DFT results

At the DFT-r2SCAN level, Ca(SCN)2 in Pnnm shows a calculated minimum direct energy gap of 3.78 eV.
At the DFT-HSE06 level, PdGeS3 in C2/m shows a calculated minimum direct energy gap of 2.42 eV.
At the DFT-HSE06 level, BaBeTiO4 in #143 shows a calculated minimum direct energy gap of 5.70 eV.
According to DFT-HSE06, ZrCl4 in P2/c has a calculated minimum direct energy gap of 4.93 eV.
At the DFT-HSE06 level, NaAgBr2 in #166 shows a calculated minimum direct energy gap of 3.65 eV.
At the DFT-HSE06 level, BaBeAlI7 in P21 shows a calculated minimum direct energy gap of 3.71 eV and a calculated band gap including spin-orbit coupling of 3.59 eV.
According to DFT-HSE06, In4SiS4 in #9 has a calculated minimum direct energy gap of 1.31 eV.
According to DFT-HSE06, TlAlCl4 in I41/a has a calculated minimum direct energy gap of 5.85 eV.
According to DFT-HSE06, ordered In0.5Ga0.5Se in #160 has a calculated minimum direct energy gap of 1.40 eV.
At the DFT-HSE06 level, Ca4SbBr5 in #12 shows a calculated minimum direct energy gap of 2.06 eV.
According to DFT-HSE06, Tl2ZrSnS4 in #15 has a calculated minimum direct energy gap of 1.97 eV.
At the DFT-r2SCAN level, Sr2LaAlO5 in #69 shows a calculated minimum direct energy gap of 4.08 eV.